Within r²SCAN, full-Heusler Ru2CrAl [Fm-3m] is found to have a plasma frequency ωp of 2.59 eV, an rms band velocity at the Fermi level of 2.24 ×10⁵ m/s and a ρλ of 18.4 ×10⁻¹⁶ Ω m².
TiRhIr4 [Cmmm] was studied in r²SCAN, where its λ_dip (reflectance) equals 520 nm and its reflectivity at the bottom of the spectral dip equals 66 %.
Mg3Ru2RhSn3 [P-62m] was studied in r²SCAN, where its N(EF) including spin-orbit coupling equals 0.48 per eV per atom.
Within r2SCAN+rVV10, CsZnAsTe3 [P21/m] is found to have a mean atoms-in-molecules (AIM) basin volume for Cs of 39.1 Å3, a mean atoms-in-molecules (AIM) basin volume for Zn of 16.1 Å3, a mean atoms-in-molecules (AIM) basin volume for As of 20.4 Å3 and a mean atoms-in-molecules (AIM) basin volume for Te of 42.2 Å3.
Within r²SCAN, Rb2Zn5P4 [Cmcm] is found to have a calculated minimum direct energy gap of 1.51 eV.
Within r²SCAN, CrRu2Zn [P4/mmm] is found to have an unscreened free-carrier plasma energy ħω_p of 4.86 eV, a minimum unscreened plasma energy over polarizations of 3.06 eV, a lowest-energy plasmon of 17.48 eV, a plasmonic quality factor −ε1/ε2 at 633 nm of 0.10, a solar-weighted absorptance of an optically thick sample of 35 % and a visible transmittance T_vis at a film thickness of 10 nm of 12 %.
Within r2SCAN+U, Ca2TaVO6 [P-1] is found to have a C24 of 0.8 GPa, a C25 of 1.0 GPa, a C26 of -1.0 GPa, a C34 of 3.1 GPa, a C35 of -0.8 GPa and a C36 of -4.3 GPa.
Fr3IrF6 [C2/m] was studied in r²SCAN, where its shortest Ir–F bond length equals 2.02 Å and its shortest Fr–F bond length equals 2.90 Å.